First-principles data

compound; space group; functional; result
YNb2Mn9; C2/m, #12; r²SCAN; "states at the Fermi level per eV per atom of its element (Y 4d) 0.46; states at the Fermi level per eV per atom of its element (Nb 4d) 0.63; states at the Fermi level per eV per atom of its element (Mn 3d) 0.34"
ScNiP; Pnma, #62; r²SCAN; "states at the Fermi level per eV per atom of its element (Sc 3d) 0.078; states at the Fermi level per eV per atom of its element (Ni 3d) 0.047; states at the Fermi level per eV per atom of its element (P 3p) 0.011"